Calculated properties

Compound & Space group & Case & Method & Remark & Result \\
\hline
tetragonal Li$_8$Cu & I4/mmm, No. 139 & ε$_{biax}$ = -1% in the (100) plane & BEEF-vdW & - & density of states within about 0.2 eV of the Fermi energy 0.457 states/eV per atom \\
Lu3ScSb4 & Pm-3m & -3% uniaxial strain along [111] & DFT (PBEsol) & - & reflectance at 589 nm 44.34 %; refractive index n (λ = 589 nm) 3.599; refractive index n (λ = 193 nm) 1.512; extinction coefficient κ (λ = 193 nm) 2.104 \\
RbMg4Bi3 & P4/mmm & - & DFT-LDA & - & conduction-band effective mass 0.31 m_0 \\
rhombohedral ScInSe$_3$ & R3m, No. 160 & in the YInSe$_3$ lattice & r2SCAN+D3(BJ) & - & modulus of rigidity (Hill average) 15.49 GPa; Hill-averaged Young's modulus 37.13 GPa; elastic tensor component C$_{11}$ 69.89 GPa; elastic tensor component C$_{12}$ 18.40 GPa; elastic tensor component C$_{13}$ 5.12 GPa \\
Fe2In & P-3m1 & - & HSE06 hybrid DFT & - & calculated band gap 0.00 eV \\
monoclinic Pb$_7$SnS$_6$Se$_2$ & P2/m, No. 10 & ε$_{biax}$ = -1.5% in the (100) plane & r2SCAN meta-GGA & - & calculated lowest direct bandgap 0.192 eV \\
monoclinic Ag$_8$Bi$_2$Sb & C2/m, No. 12 & - & vdW-DF-C09 & - & density of states within about 0.4 eV of the Fermi energy 0.297 states/eV per atom \\
orthorhombic HfTi$_2$VO$_8$ & C222, No. 21 & ε$_{biax}$ = +1.6% in the (100) plane & DFT (PBEsol) & - & V/N 11.9 A^3/atom \\
NaFeO6I & P312 & at 5 GPa & M08-SO & - & calculated band gap 6.00 eV \\
triclinic C$_8$H$_{12}$N$_4$ & P$\bar{1}$, No. 2 & - & HSE06+D3 & - & conduction-band effective mass 3.04 m_0 \\
orthorhombic In$_3$AlP$_2$Sb$_2$ & Amm2, No. 38 & - & DFT (PBEsol) & without LO-TO splitting & highest phonon wavenumber at q = 0 (without LO–TO splitting) 355 cm^-1 \\
tetragonal SbAsSe & P4/nmm, No. 129 & - & HSE06 hybrid DFT & doubtful: it includes the strain energy of another functional's geometry & E$_{form}$ 0.12 eV per atom \\